{"formula": "Zn6Cu5Pt", "sg": "Cmmm, #65", "xc": "r²SCAN", "unscreened free-carrier plasma energy ħω_p [eV]": 7.80, "smallest principal Drude plasma energy ħω_p [eV]": 7.38, "lowest plasmon excitation energy [eV]": 13.03, "plasmonic FOM (−Re ε/Im ε) at 633 nm": 4.2, "solar absorptance at zero transmittance [%]": 19, "visible light transmission (VLT) through a 10 nm film [%]": 55}
{"formula": "CeNiPH2", "sg": "P63/mmc", "xc": "r²SCAN", "mean atomic volume [Å³/atom]": 11.7}
{"formula": "Au2SbTe", "sg": "R-3m, #166", "xc": "r²SCAN", "absorption cross section per unit volume of a small sphere in water from 400 to 700 nm [μm²/μm³]": 12, "absorption cross section per unit volume of a small sphere in water from 700 to 1350 nm [μm²/μm³]": 2.0}
{"formula": "Nb2Ni3Zn", "sg": "Fmmm", "xc": "r²SCAN", "plasma energy [eV]": 4.66, "Fermi velocity v_F (rms) [×10⁵ m/s]": 4.16, "product of resistivity and mean free path [×10⁻¹⁶ Ω m²]": 10.1, "ω_p,min [eV]": 3.88, "maximum plasma frequency [eV]": 5.90, "resistivity–mean free path product along the best axis [×10⁻¹⁶ Ω m²]": 6.85}
{"formula": "LaRh3GeB", "sg": "Cmcm", "xc": "r²SCAN", "mean atomic volume [Å³/atom]": 17.1}
{"formula": "Ba4Te3S", "sg": "P2/c, #13", "xc": "r2SCAN+rVV10", "E_form [eV atom⁻¹]": -2.17}
{"formula": "Ca2Pt3AgZn4", "sg": "P-4m2", "xc": "r²SCAN", "average net Bader charge per Ca atom [e]": 1.46, "average net Bader charge per Pt atom [e]": -1.27, "average net Bader charge per Ag atom [e]": -0.20, "average net Bader charge per Zn atom [e]": 0.28}
{"formula": "InAgGeTe4", "sg": "I-4, #82", "xc": "r2SCAN+rVV10", "splitting of the top two valence bands [eV]": 0.00}
{"formula": "Ti2O", "sg": "Pnnm", "xc": "r²SCAN", "ε_2 at 3 eV excluding the intraband (Drude) term": 16, "ε_2 at 5 eV excluding the intraband (Drude) term": 6.6}
{"formula": "Au4KRbP2", "sg": "I-4m2, #119", "xc": "r2SCAN+rVV10", "electron eff. mass (ab plane) [m₀]": 0.51, "effective electron mass in the c direction [m₀]": 0.29}
{"formula": "CsRbS2H2", "sg": "Pm, #6", "xc": "r2SCAN+rVV10", "hole effective mass along the b axis [m₀]": 1.1, "hole mass along the a-axis [m₀]": 1.7, "hole effective mass perpendicular to the ab plane [m₀]": 6.0}
{"formula": "Y6CAs2", "sg": "P2_1/c, #14", "xc": "r²SCAN", "electric field gradient V_zz at C [×10²¹ V/m²]": 0.53, "EFG asymmetry parameter η at the C site": 0.76, "electric field gradient V_zz at As [×10²¹ V/m²]": -5.89, "EFG asymmetry parameter η at the As site": 0.50, "magnitude of e²qQ/h at the As site [MHz]": 44.3, "As NQR frequency ν_NQR (highest line) [MHz]": 23.0}
{"formula": "Zr3HfSc2N6", "sg": "C2/m, #12", "xc": "r²SCAN", "remark": "metallic, and in good metals electrons carry most of the heat", "Pugh's ratio B/G": 1.42, "longitudinal wave velocity [km s⁻¹]": 8.09, "speed of sound (transverse waves) [km s⁻¹]": 4.88, "Debye sound velocity v_D [km s⁻¹]": 5.39, "Debye temperature (Θ_D) [K]": 707, "theoretical minimum κ_L [W/(m·K)]": 1.9}
{"formula": "VBaO3", "sg": "P1, #1", "xc": "r2SCAN+U", "hole mass along the a-axis [m₀]": 0.61}
{"formula": "MoRb2O2F4", "sg": "Cmc2_1, #36", "xc": "r²SCAN", "mean atomic volume [Å³/atom]": 16.7}
{"formula": "Sn4Cu4YLa", "sg": "P4mm, #99", "xc": "r²SCAN", "ρλ product along the least favorable axis [×10⁻¹⁶ Ω m²]": 27.9}